Computed values

We ran r2SCAN ΔSCF on r2SCAN+rVV10 geometries on an O atom (bonded to N) of intact adsorbed Co(CO)3(NO) on Ir(111), with a quarter layer of O in fcc hollows (2×2) (coverage 0.98 per nm²) (remark: not checked against measurements; partly dissociated, with a bond stretched by over 18%; at best metastable, as a reacted form is lower) and found that its core-level O 1s binding-energy shift (relative to O bonded to N in gaseous Co(CO)3(NO), after adding the adsorbate-free surface's work function) is -3.45 eV, its initial-state part of the O 1s shift (relative to O bonded to N in gaseous Co(CO)3(NO), after adding the adsorbate-free surface's work function) is -0.48 eV and its final-state (screening) part of the O 1s shift (relative to O bonded to N in gaseous Co(CO)3(NO), after adding the adsorbate-free surface's work function) is -2.97 eV.

We ran r2SCAN ΔSCF on r2SCAN+rVV10 geometries on an O atom (bonded to C and Hf; one of 4 alike) of intact adsorbed Hf(OEt)4 on amorphous SiO2 surface with OH at an areal density of 4.1 nm⁻² (adsorbed at an areal density of 0.34/nm²) (remark: not checked against measurements; one small patch, and a learned potential made the glass; the surface is metastable, as it has a lower form; at best metastable, as a reacted form is lower) and found that its core-level O 1s binding-energy shift (relative to O bonded to C and Hf in gaseous Hf(OEt)4, a mean over 4 such atoms) is 0.12 eV, its initial-state part of the O 1s shift (relative to O bonded to C and Hf in gaseous Hf(OEt)4, a mean over 4 such atoms) is 0.68 eV and its final-state (screening) part of the O 1s shift (relative to O bonded to C and Hf in gaseous Hf(OEt)4, a mean over 4 such atoms) is -0.56 eV.

We ran HSE06 ΔSCF on r2SCAN geometries on an O atom (neighbours In at 2.14 Å (which has 5 O), In at 2.15 Å (4 O), In at 2.16 Å (4 O); 1.53 Å from the defect) at an O vacancy (charge +2; the missing O was bonded to 4 In; nearest metals In at 1.7 Å, In at 2.5 Å, In at 2.7 Å, In at 2.7 Å and Zn at 3.5 Å) in In-Zn-O in the amorphous phase (In:Zn at. ratio 1:1) (remark: not checked against measurements; a learned potential made the glass; the structure isn't a minimum in HSE06; without the cell's charged background, about 0.2 eV higher per unit of positive charge) and found that its core-level O 1s binding-energy shift (relative to its element's mean in the defect-free film) is 0.60 eV.

We ran r2SCAN ΔSCF on HSE06 geometries on an O atom (bonded to 2 Si at 1.61 to 1.62 Å with an angle of 141°; 2.0 Å from the defect's centre; 1.8 Å into the amorphous SiO2 from the interface) at a Si dangling bond (backed by two O and one Si) with added F (charge 0; 1.7 Å into the amorphous SiO2 from the interface) in a stack of (110)Si/SiO2 structure (remark: atoms' shifts narrowly missed their lab check; one small model of the interface) and found that its core-level O 1s binding-energy shift (relative to the same atom without the defect) is 0.20 eV.

We ran PBEsol ΔSCF on r2SCAN geometries on Ga-site Au in β-gallium oxide (charge -2, on the Ga site with 6 O at 1.94 to 2.07 Å, atom: O with 2 Ga at 1.79 Å, 2.0 Å from the defect) (remark: such values missed their lab check) and found that its core-level O 1s binding-energy shift (relative to the same site in the perfect crystal) is -1.73 eV and its core-level O 1s binding-energy shift (relative to the mean over O's sites in the perfect crystal) is -1.63 eV.

When an O atom (neighbours Ga at 1.93 Å (which has 4 O), Zn at 2.00 Å (4 O), Zn at 2.04 Å (4 O), Ga at 2.14 Å (4 O); 2.56 Å from the defect) at an O vacancy holding one H (charge +1; as H on metal; the missing O was bonded to 3 Ga; nearest metals Ga at 1.9 Å, Ga at 2.4 Å, Ga at 2.8 Å, Zn at 2.9 Å and Zn at 3.4 Å) in Ga-Zn-O in the amorphous phase (Ga:Zn at. ratio 1:1) is calculated with r2SCAN ΔSCF (remark: not checked against measurements; a learned potential made the glass; without the cell's charged background, about 0.2 eV higher per unit of positive charge), the core-level O 1s binding-energy shift (relative to its element's mean in the defect-free film) is 0.36 eV.

We ran PBEsol ΔSCF on HSE06 geometries on an O atom (bonded to 1 Si at 1.60 Å and 1 In at 2.08 Å with an angle of 135°; 2.4 Å from the defect's centre; 0.7 Å into the amorphous SiO2 from the interface) at interstitial H (charge +1; 0.6 Å into the amorphous InGaZnO4 from the interface) in a stack of simulation model 2 of a non-crystalline SiO2 layer over non-crystalline InGaZnO4 (remark: atoms' shifts narrowly missed their lab check; one small model of the interface; atoms move off their sites; includes this model's interface dipole) and found that its core-level O 1s binding-energy shift (relative to the mean line inside the amorphous InGaZnO4 without the defect) is 1.14 eV, its initial-state part of the O 1s shift (relative to the mean line inside the amorphous InGaZnO4 without the defect) is 0.29 eV and its final-state (screening) part of the O 1s shift (relative to the mean line inside the amorphous InGaZnO4 without the defect) is 0.85 eV.

We ran PBEsol ΔSCF on r2SCAN+rVV10 geometries on an O atom (in C5H7O2; bonded to C, and to 3 La of the surface) of reacted acetylacetone (enol) (split into C5H7O2 (on La) and H (on O)) on bare h-La2O3(0001) (adsorbed at an areal density of 0.83/nm²) (remark: its lab check passed, but had no case like this; the substrate's O line converged slowly; other products may be lower; a little less sure, as it converged slowly) and found that its core-level O 1s binding-energy shift (relative to the substrate's own line) is 2.77 eV.

When an O atom (in C4H12O4Ti; bonded to C and Ti, and to Si of the surface) of reacted Ti(OMe)4 (turned into C4H12ClO4Ti (with Cl from the slab, on Si)) on Si(100)-(2×1):Cl with Cl–Si–Si–Cl dimers (adsorbed at an areal density of 0.85/nm²) is calculated with r2SCAN ΔSCF on r2SCAN+rVV10 geometries (remark: not checked against measurements; other products may be lower), the core-level O 1s binding-energy shift (relative to O bonded to C and Ti in gaseous Ti(OMe)4) is 0.91 eV, the initial-state part of the O 1s shift (relative to O bonded to C and Ti in gaseous Ti(OMe)4) is 2.41 eV and the final-state (screening) part of the O 1s shift (relative to O bonded to C and Ti in gaseous Ti(OMe)4) is -1.50 eV.

We ran r2SCAN ΔSCF on an O atom (neighbours Zn at 1.95 Å (which has 4 O), Zn at 1.98 Å (4 O), In at 2.04 Å (5 O), Zn at 2.06 Å (4 O); 3.08 Å from the defect) at an O vacancy with one H 3.9 Å away (charge -1; as H on metal; the missing O was bonded to 1 In and 3 Zn; the metals nearest to the vacant site are In at 1.7 Å, Zn at 1.8 Å, In at 2.4 Å, In at 2.5 Å and Zn at 3.2 Å) in In-Zn-O in the amorphous phase (In:Zn at. ratio 1:2) (remark: not checked against measurements; a learned potential made the glass; it may ionize in a larger cell; metals trap two of the electrons, and in HSE06 such forms are almost never as stable as charge +1; includes a lasting rearrangement of the glass; without the cell's charged background, about 0.2 eV higher per unit of positive charge) and found that its core-level O 1s binding-energy shift (relative to its element's mean in the defect-free film) is -0.12 eV.

We ran HSE06 ΔSCF on r2SCAN geometries on Al-site Si paired with Al-site La in alpha-alumina (space group No. 167) (charge +1, atom: O with 1 Si at 1.81 Å and 3 Al at 1.89 to 2.07 Å, 1.8 Å from the defect) (remark: such values missed their lab check) and found that its core-level O 1s binding-energy shift (relative to the perfect crystal) is 0.59 eV.

We ran r2SCAN ΔSCF on HSE06 geometries on an O atom (bonded to 2 Si at 1.61 to 1.62 Å with an angle of 150°; 2.3 Å from the defect's centre; 6.5 Å into the amorphous SiO2 from the other interface) at an O vacancy (charge +1; spin moment 1 μB; 5.9 Å into the amorphous SiO2 from the interface) in a stack of amorphous SiO2 with an amorphous Al2O3 overlayer (remark: atoms' shifts narrowly missed their lab check; one small model of the interface; the mean of any spin-split line) and found that its core-level O 1s binding-energy shift (relative to the same atom without the defect) is 0.73 eV.

We ran LAK ΔSCF on r2SCAN geometries on an O atom (of a hydroxyl; neighbours Zn at 1.94 Å (which has 4 O), Zn at 2.03 Å (4 O), Zn at 2.26 Å (4 O); H at 0.983 Å; 0.98 Å from the defect) at interstitial H (charge +1; as a hydroxyl; nearest metals Zn at 2.2 Å, Zn at 2.4 Å, Zn at 2.4 Å, Zn at 2.7 Å and In at 2.7 Å) in In-Zn-O in the amorphous phase (In:Zn at. ratio 1:5) (remark: a learned potential made the glass; includes a lasting rearrangement of the glass; without the cell's charged background, about 0.2 eV higher per unit of positive charge) and found that its core-level O 1s binding-energy shift (relative to its element's mean in the defect-free film) is 1.67 eV.

We ran PBEsol ΔSCF on HSE06+D3(BJ) geometries on an O atom (bonded to 3 Hf at 2.15 to 2.31 Å; 0.0 Å from the defect's centre; 2.0 Å into the amorphous HfO2 from the interface) at an O dangling bond (backed by three Hf) (charge -1; 2.0 Å into the amorphous HfO2 from the interface) in a stack of a-HfO2 on monolayer MoS2 (remark: atoms' shifts narrowly missed their lab check; one small model of the interface) and found that its core-level O 1s binding-energy shift (relative to the mean line inside the amorphous HfO2 without the defect) is -0.68 eV, its initial-state part of the O 1s shift (relative to the mean line inside the amorphous HfO2 without the defect) is -0.44 eV and its final-state (screening) part of the O 1s shift (relative to the mean line inside the amorphous HfO2 without the defect) is -0.24 eV.

When an O atom (of a hydroxyl; neighbours Zn at 1.98 Å (which has 4 O), In at 2.24 Å (6 O), In at 2.39 Å (6 O); H at 0.968 Å; 0.97 Å from the defect) at interstitial H (charge -1; as a hydroxyl; nearest metals Zn at 2.4 Å, In at 2.6 Å, In at 2.7 Å, Ga at 2.9 Å and Zn at 2.9 Å) in a-In–Ga–Zn–O with cation ratio In:Ga:Zn = 1:1:2 is calculated with LAK ΔSCF on r2SCAN geometries (remark: a learned potential made the glass; it may ionize in a larger cell; metals trap two of the electrons, and in HSE06 such forms are almost never as stable as charge +1; includes a lasting rearrangement of the glass; without the cell's charged background, about 0.2 eV higher per unit of positive charge), the core-level O 1s binding-energy shift (relative to its element's mean in the defect-free film) is 1.68 eV.

When an O atom (neighbours Zn at 1.89 Å (which has 2 O), Zn at 1.92 Å (4 O), Zn at 1.95 Å (4 O); 2.8 Å from the defect) at an O vacancy (charge 0; the missing O was bonded to 4 Zn; nearest metals Zn at 1.4 Å, Zn at 1.4 Å, Zn at 1.7 Å, Zn at 3.1 Å and Zn at 3.4 Å) in Ga-Zn-O in the amorphous phase (Ga:Zn at. ratio 1:2) is calculated with HSE06 ΔSCF on r2SCAN geometries (remark: not checked against measurements; a learned potential made the glass), the core-level O 1s binding-energy shift (relative to its element's mean in the defect-free film) is -0.95 eV.

We ran PBEsol ΔSCF on r2SCAN+rVV10 geometries on an O atom (in HO2; bonded to O, and to Hf of the surface) of reacted O3 (split into HO2 (with H from the slab, on Hf) and H2NO (with NH2 from the slab, with no bond to the surface)) on aminated monoclinic HfO2(001) (bridging NH2: 3.8 nm⁻², bridging OH: 3.8 nm⁻²) (adsorbed at an areal density of 0.95/nm²) (remark: not checked against measurements; the surface is metastable, as it has a lower form; other products may be lower) and found that its core-level O 1s binding-energy shift (relative to O bonded to O in gaseous O3) is -4.59 eV.

When an O atom (bonded to 4 Hf at 2.01 to 2.80 Å; 2.6 Å into the amorphous HfO2 from the interface) in a stack of amorphous HfO2 on amorphous InGaZn4O7 is calculated with PBEsol ΔSCF on HSE06 geometries (remark: atoms' shifts narrowly missed their lab check; one small model of the interface), the core-level O 1s binding-energy shift (relative to the mean line inside the amorphous HfO2) is -0.25 eV, the initial-state part of the O 1s shift (relative to the mean line inside the amorphous HfO2) is -0.13 eV and the final-state (screening) part of the O 1s shift (relative to the mean line inside the amorphous HfO2) is -0.12 eV.

When an O atom (bonded to 2 Zr at 2.02 to 2.06 Å and 1 Hf at 2.20 Å; 2.0 Å from the defect's centre; 3.5 Å into the amorphous Hf0.5Zr0.5O2 from the interface) at an O vacancy (charge 0; 2.7 Å into the amorphous Hf0.5Zr0.5O2 from the interface) in a stack of amorphous SiO2 with an amorphous Hf0.5Zr0.5O2 overlayer is calculated with r2SCAN ΔSCF on HSE06 geometries (remark: atoms' shifts narrowly missed their lab check; one small model of the interface), the core-level O 1s binding-energy shift (relative to the same atom without the defect) is 0.18 eV.

We ran LAK ΔSCF on r2SCAN geometries on an O atom (of a hydroxyl; neighbours Ga at 1.88 Å (which has 4 O), In at 2.21 Å (5 O); H at 0.975 Å; 0.97 Å from the defect) at interstitial H (charge -1; as a hydroxyl; nearest metals Ga at 2.4 Å, Ga at 2.5 Å, Ga at 2.8 Å, In at 2.9 Å and In at 3.2 Å) in In-Ga-O in the amorphous phase (In:Ga at. ratio 1:2) (remark: a learned potential made the glass; metals trap two of the electrons, and in HSE06 such forms are almost never as stable as charge +1; includes a lasting rearrangement of the glass; without the cell's charged background, about 0.2 eV higher per unit of positive charge) and found that its core-level O 1s binding-energy shift (relative to its element's mean in the defect-free film) is 1.33 eV.

We ran HSE06 ΔSCF on an O atom (bonded to 2 Si at 1.62 to 1.63 Å with an angle of 139°; 2.9 Å from the defect's centre; 0.7 Å into the amorphous SiO2 from the Si/SiO2 interface at the channel's upper face) at a Si dangling bond (backed by two Si and one O) with added SH (charge 0; at the Si/SiO2 interface at the channel's upper face) in a stack of HfO2/SiO2 gate stack on Si(001) (remark: atoms' shifts narrowly missed their lab check; one small model of the interface) and found that its core-level O 1s binding-energy shift (relative to the mean line inside the amorphous SiO2 on the channel's upper face without the defect) is -0.58 eV.

When Al on Ge's site next to a vacancy of O in alpha-quartz GeO2 (space group P3121) (charge +1, atom: O with 3 Ge at 1.85 to 2.01 Å, 2.0 Å from the defect) is calculated with PBEsol ΔSCF on r2SCAN geometries (remark: such values missed their lab check), the core-level O 1s binding-energy shift (relative to the perfect crystal) is 1.59 eV.

When an O atom (bonded to 1 H at 0.96 Å and 2 Hf at 2.11 to 2.19 Å; bonded to the added H; 2.3 Å into the amorphous HfO2 from the interface) at an O vacancy with added 2 H (charge +2; 1.4 Å into the amorphous HfO2 from the interface) in a stack of (001)Si/HfO2 structure is calculated with HSE06 ΔSCF (remark: atoms' shifts narrowly missed their lab check; one small model of the interface; the passivant doesn't stay bonded at the defect), the core-level O 1s binding-energy shift (relative to the same atom without the defect) is 2.67 eV.

We ran r2SCAN ΔSCF on an O atom (neighbours Ga at 1.86 Å (which has 4 O), Zn at 1.89 Å (4 O), In at 2.15 Å (6 O)) in a-In–Ga–Zn–O with cation ratio In:Ga:Zn = 2:1:3 (undefected host, quenched structure no. 6) (remark: not checked against measurements; a learned potential made the glass) and found that its core-level O 1s binding-energy shift (relative to its element's mean in the defect-free film) is 0.38 eV.

We ran PBEsol ΔSCF on HSE06 geometries on an O atom (bonded to 3 Al at 1.76 to 2.08 Å; 4.8 Å from the defect's centre; 3.5 Å into the amorphous Al2O3 from the other interface) at an O vacancy (charge 0; 5.4 Å into the amorphous Al2O3 from the interface) in a stack of amorphous Al2O3 on β-Ga2O3(-201) (remark: atoms' shifts narrowly missed their lab check; one small model of the interface; the glass has partly ordered; includes this model's interface dipole) and found that its core-level O 1s binding-energy shift (relative to the mean line inside the β-Ga2O3 without the defect) is -0.17 eV, its initial-state part of the O 1s shift (relative to the mean line inside the β-Ga2O3 without the defect) is -1.03 eV and its final-state (screening) part of the O 1s shift (relative to the mean line inside the β-Ga2O3 without the defect) is 0.86 eV.

We ran LAK ΔSCF on r2SCAN geometries on an O atom (bonded to 1 Si at 1.72 Å and 2 Al at 1.84 Å; bonded to the added Si; 3.9 Å into the amorphous Al2O3 from the electrode's outer plane) at Si on Al's site (2.9 Å into the amorphous Al2O3 from the electrode's outer plane) in a stack of amorphous Al2O3 film with TaN(001) top and bottom electrodes and 4.8 × 10¹⁴ cm⁻² of extra oxygen (remark: atoms' shifts narrowly missed their lab check; one small model of the interface; the stack has a lower, rebuilt form) and found that its core-level O 1s binding-energy shift (relative to the same atom without the defect) is 0.93 eV.

When an O atom (neighbours Zn at 1.96 Å (which has 4 O), Zn at 2.00 Å (4 O), In at 2.14 Å (5 O), In at 2.35 Å (6 O)) in a-In–Ga–Zn–O with cation ratio In:Ga:Zn = 5:1:6 (undefected host, quenched structure no. 5) is calculated with HSE06 ΔSCF on r2SCAN geometries (remark: not checked against measurements; a learned potential made the glass), the core-level O 1s binding-energy shift (relative to its element's mean in the defect-free film) is 0.04 eV.

When an O atom (neighbours In at 2.09 Å (which has 4 O), In at 2.10 Å (5 O), Ga at 2.10 Å (5 O), In at 2.15 Å (6 O); 2.67 Å from the defect) at an O vacancy with one H 2.2 Å away (charge -1; as H on metal; the missing O was bonded to 4 In; the metals nearest to the vacant site are In at 1.8 Å, In at 2.0 Å, In at 2.4 Å, In at 2.6 Å and In at 3.7 Å) in a-In–Ga–Zn–O with cation ratio In:Ga:Zn = 3:1:1 is calculated with HSE06 ΔSCF on r2SCAN geometries (remark: not checked against measurements; a learned potential made the glass; it may ionize in a larger cell; metals trap two of the electrons, and in HSE06 such forms are almost never as stable as charge +1; without the cell's charged background, about 0.2 eV higher per unit of positive charge), the core-level O 1s binding-energy shift (relative to its element's mean in the defect-free film) is -0.23 eV.

When an O atom (of a hydroxyl; neighbours Ga at 1.94 Å (which has 5 O), In at 2.29 Å (6 O), In at 2.62 Å (6 O); H at 0.972 Å; 0.97 Å from the defect) at interstitial H (charge +1; as a hydroxyl; nearest metals Ga at 2.5 Å, In at 2.7 Å, Ga at 2.9 Å, In at 3.1 Å and Zn at 3.1 Å) in non-crystalline InGaZnO4 formed by cooling at 3 kelvin per picosecond is calculated with HSE06 ΔSCF on r2SCAN geometries (remark: a learned potential made the glass; without the cell's charged background, about 0.2 eV higher per unit of positive charge), the core-level O 1s binding-energy shift (relative to its element's mean in the defect-free film) is 1.40 eV.

We ran r2SCAN ΔSCF on an O atom (neighbours Zn at 1.86 Å (which has 4 O), Zn at 1.91 Å (5 O), In at 2.04 Å (5 O); H at 2.17 Å; 2.16 Å from the defect) at an O vacancy with one H 2.5 Å away (charge -1; as H on metal; the missing O was bonded to 1 In and 3 Zn; the metals nearest to the vacant site are Zn at 1.5 Å, Zn at 1.7 Å, In at 2.1 Å, Zn at 2.1 Å and Zn at 3.1 Å) in In-Zn-O in the amorphous phase (In:Zn at. ratio 1:3) (remark: not checked against measurements; a learned potential made the glass; it may ionize in a larger cell; metals trap two of the electrons, and in HSE06 such forms are almost never as stable as charge +1; without the cell's charged background, about 0.2 eV higher per unit of positive charge) and found that its core-level O 1s binding-energy shift (relative to its element's mean in the defect-free film) is -0.70 eV.

When an O atom (neighbours Ga at 1.84 Å (which has 4 O), Ga at 1.87 Å (4 O), Ga at 1.95 Å (5 O)) in Ga-Zn-O in the amorphous phase (Ga:Zn at. ratio 2:1) (undefected host, quenched structure no. 4) is calculated with LAK ΔSCF on r2SCAN geometries (remark: not checked against measurements; a learned potential made the glass), the core-level O 1s binding-energy shift (relative to its element's mean in the defect-free film) is 0.23 eV.

We ran HSE06 ΔSCF on an O atom (bonded to 2 Si at 1.59 to 1.70 Å with an angle of 163°; 2.4 Å from the defect's centre; 0.4 Å into the Si0.75Ge0.25 from the interface) at a Ge vacancy (charge -1; spin moment 1 μB; 2.1 Å into the Si0.75Ge0.25 from the interface) in a stack of SiO2/Si0.75Ge0.25(001) stack with the Si0.75Ge0.25 coherently strained to silicon (remark: atoms' shifts narrowly missed their lab check; one small model of the interface; the alloy is an ordered stand-in; the mean of any spin-split line) and found that its core-level O 1s binding-energy shift (relative to the same atom without the defect) is -1.20 eV.